Computed values

| crystal | system | method | remark | dissociation energy at 0 K [eV] |
|---|---|---|---|---|
| gas-phase dissociation GaMe2(CH2Ph)⁻ → GaMe(CH2Ph) + CH3⁻ | - | ωB97M-V//ωB97X-D3(BJ) | not checked against measurements | 3.30 |
| gas-phase reaction TiO(OH)2⁻ → Ti(OH)2 + O⁻ | - | ωB97M-V//ωB97X-D3(BJ) | not checked against measurements; unsure, as CCSD(T) disagrees | 6.40 |
| gas-phase dissociation Se(iPr)Cl⁻ → Se(iPr)⁻ + Cl | - | ωB97M-V//ωB97X-D3(BJ) | not checked against measurements | 2.35 |
| the gas-phase dissociation NsBu2⁺ (rearranged) → CH3CH2CH(CH3)N + CH3CHCH2CH3⁺ | parent molecule: di-sec-butylaminyl radical | ωB97M-V//ωB97X-D3(BJ) | not checked against measurements | 5.76 |
| removal of one neutral bromine atom from gaseous GeClBr⁻ to leave GeCl⁻ | - | ωB97M-V//ωB97X-D3(BJ) | not checked against measurements | 3.68 |
| gas-phase dissociation AlMe(NCO)⁻ → Al(NCO)⁻ + CH3 | - | ωB97M-V//ωB97X-D3(BJ) | not checked against measurements | 2.91 |
| gas-phase reaction CHCl2Br⁻ (weakly bound complex) → CCl2Br⁻ + H | - | ωB97M-V//ωB97X-D3(BJ) | not checked against measurements | 3.13 |
| gas-phase dissociation MoCl2(OEt)⁺ → MoCl(OEt)⁺ + Cl | - | ωB97M-V//ωB97X-D3(BJ) | not checked against measurements | 3.62 |